First-principles data

Compound & Space group & Functional & Remark & Alloy formation enthalpy from the Pmm2 parent compounds W3MoS8 and W3MoO8 [meV per atom] \\
\hline
MoO4S4W3 & Pm, no. 6 & r2SCAN meta-GGA & doubtful: it includes the strain energy of another functional's geometry & 46.20 \\